{"compound": "SiOCH, modeled as methylated amorphous SiO2 with 2.8 Si-CH3 and 1.4 OH per nm²", "system": "reaction O-H* + Hf(NMe2)4 → O-Hf(NMe2)3* + HNMe2 (Hf(NMe2)4 = tetrakis(dimethylamido)hafnium) at a full inhibitor layer of bis(dimethylamino)dimethylsilane (bound by SiMe2(NMe2)2 + H* → SiC4H12N* + C2H7N; 0.7 per nm²), 1.45 nm² surface unit cell, gas-phase pressure of 10 Pa", "method": "transition-state theory on HSE06-D3(BJ)//r2SCAN+rVV10", "remark": "not checked against measurements; from a constrained structure, not a true saddle; one patch of a glass that a learned potential made; the slab may have a lower form; the top may be a constrained point on the way into the layer; with estimated vibrations", "Arrhenius activation energy of the reaction from the adsorbed state at 250 °C [eV]": 0.58, "base-10 logarithm of the unimolecular rate constant from the adsorbed state in s⁻¹ at 250 °C": 4.3, "log10(k_−1/s⁻¹) for the reverse step at 250 °C": -0.7, "decadic logarithm of the reaction probability per incident molecule at 250 °C": -6.9}
{"compound": "NH2/NH-terminated amorphous Si3N4 (4.3 NH2/nm², 4.3 NH/nm²)", "system": "reaction N-H* + HfCp(NMe2)3 → N-Hf(C5H5)(NMe2)2* + HNMe2 (HfCp(NMe2)3 = (cyclopentadienyl)tris(dimethylamido)hafnium) at a full inhibitor layer of hexafluoroacetylacetone (enol) (bound by Hhfac + NH2* → C5HO2F6* + NH3; 1.7 per nm²), 1.16 nm² surface unit cell, gas-phase pressure of 10 Pa", "method": "transition-state theory on rev-vdW-DF2//r2SCAN+rVV10", "remark": "not checked against measurements; an unconfirmed saddle; its edge-sharing tetrahedra may be unusually reactive; one patch of a glass that a learned potential made; the slab has a lower form; with estimated vibrations", "Arrhenius activation energy of the reaction from the adsorbed state at 250 °C [eV]": 2.02, "base-10 logarithm of the unimolecular rate constant from the adsorbed state in s⁻¹ at 250 °C": -8.5, "decadic logarithm of the reaction probability per incident molecule at 250 °C": -26.1}
{"compound": "clean (100) surface of TiN", "system": "reaction Ru(dmbd)(CO)3 → Ru(dmbd)(CO)2* + CO* (Ru(dmbd)(CO)3 = tricarbonyl(2,3-dimethylbutadiene)ruthenium) at a full inhibitor layer of 3-hexyne (bound by hexyne → C6H9* + ½ H2; 2.8 per nm²), 1.78 nm² surface unit cell, gas-phase pressure of 10 Pa", "method": "transition-state theory on r2SCAN+rVV10", "remark": "not checked against measurements; an unconfirmed saddle; its electronic state is in doubt; with estimated vibrations", "Arrhenius activation energy of the reaction from the adsorbed state at 250 °C [eV]": 2.18, "base-10 logarithm of the Arrhenius A factor for reaction from the adsorbed precursor state in s⁻¹ at 250 °C": 13.1, "base-10 logarithm of the unimolecular rate constant from the adsorbed state in s⁻¹ at 250 °C": -7.9, "log10(k_−1/s⁻¹) for the reverse step at 250 °C": 5.3, "log10 of the site-normalized forward reaction rate in s⁻¹ at 250 °C, treating the reaction as irreversible": -17.1}
{"compound": "amorphous Al2O3 with 7.2 F per nm²", "system": "reaction HfCl4 → HfCl3* + Cl*, 1.11 nm² cell, gas at 10 Pa", "method": "transition-state theory on rev-vdW-DF2//r2SCAN+rVV10", "remark": "this method missed its lab check on sticking probabilities; an unconfirmed saddle; includes a rearrangement of the surface; one patch of a glass that a learned potential made; the slab has a lower form; with estimated vibrations", "Arrhenius activation energy of the reaction from the adsorbed state at 250 °C [eV]": 0.23, "base-10 logarithm of the unimolecular rate constant from the adsorbed state in s⁻¹ at 250 °C": 10.7, "log10 of the site-normalized forward reaction rate in s⁻¹ at 250 °C, treating the reaction as irreversible": 4.1}
{"compound": "surface-hydroxylated (-111)-oriented monoclinic HfO2 carrying 2.3 terminally bound and 2.3 bridged OH per nm²", "system": "reaction OH* + aniline → NHPh* + H2O, 1.31 nm² surface unit cell, gas-phase pressure of 10 Pa", "method": "transition-state theory on HSE06-D3(BJ)//r2SCAN+rVV10", "remark": "r2SCAN+rVV10 missed its lab check on sticking probabilities; a lower path may exist; an unconfirmed saddle; with estimated vibrations", "Arrhenius activation energy of the reaction from the adsorbed state at 250 °C [eV]": 1.20, "base-10 logarithm of the unimolecular rate constant from the adsorbed state in s⁻¹ at 250 °C": 2.2, "log10(k_−1/s⁻¹) for the reverse step at 250 °C": 8.8, "decadic logarithm of the reaction probability per incident molecule at 250 °C": -1.7}
{"compound": "bare Ru(0001) slab", "system": "reaction Ru(EtCp)2 → C14H17Ru* + H* (by C-H scission; Ru(EtCp)2 = bis(ethylcyclopentadienyl)ruthenium) at a full inhibitor layer of aniline (bound by aniline → C6H6N* + ½ H2; 1.9 per nm²), less one molecule per cell,, 1.57 nm² surface unit cell, gas-phase pressure of 10 Pa", "method": "transition-state theory on optB88-vdW//r2SCAN+rVV10", "remark": "not checked against measurements; with estimated vibrations", "Arrhenius activation energy of the reaction from the adsorbed state at 250 °C [eV]": 0.52, "base-10 logarithm of the unimolecular rate constant from the adsorbed state in s⁻¹ at 250 °C": 8.0, "log10(k_−1/s⁻¹) for the reverse step at 250 °C": 6.7, "decadic logarithm of the reaction probability per incident molecule at 250 °C": 0.0}
{"compound": "bare W(110) slab", "system": "reaction Ru(EtCp)2 → C14H17Ru* + H* (by C-H scission; Ru(EtCp)2 = bis(ethylcyclopentadienyl)ruthenium) at a full inhibitor layer of aniline (bound by aniline → C6H6N* + ½ H2; 2.0 per nm²), 1.48 nm² surface unit cell, gas-phase pressure of 10 Pa", "method": "transition-state theory on r2SCAN+rVV10", "remark": "not checked against measurements; with estimated vibrations", "Arrhenius activation energy of the reaction from the adsorbed state at 250 °C [eV]": 0.24, "base-10 logarithm of the Arrhenius A factor for reaction from the adsorbed precursor state in s⁻¹ at 250 °C": 12.6, "base-10 logarithm of the unimolecular rate constant from the adsorbed state in s⁻¹ at 250 °C": 10.3, "log10(k_−1/s⁻¹) for the reverse step at 250 °C": 4.5, "decadic logarithm of the reaction probability per incident molecule at 250 °C": 0.0}
{"compound": "bare Cu(111) slab", "system": "reaction Hf(NEtMe)4 → C12H31HfN4* + H* (by C-H scission; Hf(NEtMe)4 = tetrakis(ethylmethylamido)hafnium) at a full inhibitor layer of ethanol (bound by EtOH → C2H5O* + ½ H2; 4.7 per nm²), less one molecule per cell,, 1.48 nm² surface unit cell, gas-phase pressure of 10 Pa", "method": "transition-state theory on r2SCAN+rVV10", "remark": "not checked against measurements; with estimated vibrations", "Arrhenius activation energy of the reaction from the adsorbed state at 250 °C [eV]": 1.04, "base-10 logarithm of the Arrhenius A factor for reaction from the adsorbed precursor state in s⁻¹ at 250 °C": 12.4, "base-10 logarithm of the unimolecular rate constant from the adsorbed state in s⁻¹ at 250 °C": 2.4, "decadic logarithm of the reaction probability per incident molecule at 250 °C": -9.9}